When the (11-20) surface of PbSiC2 in P3m1 (5.1 Å film) is calculated with rSCAN (remark: doubtful: it includes the strain energy of another functional's geometry), the surface energy γ is 0.91 J/m2.
We ran PBEsol on the (110) surface of TiMnZnPb in Pmm2 (7.1 Å film) (remark: doubtful) and found that its surface energy γ is 0.80 J/m2.
When Zr₄TiC₅(100) surface in C2/m, #12 (14.2 Å film) is calculated with PW91 (remark: doubtful: it includes the strain energy of another functional's geometry), the surface energy γ is 3.67 J/m2.
When the (001) surface of Ni3Al4 in C2/m (9.1 Å film) is calculated with EAM (force field), the surface energy γ is 1.64 J/m2.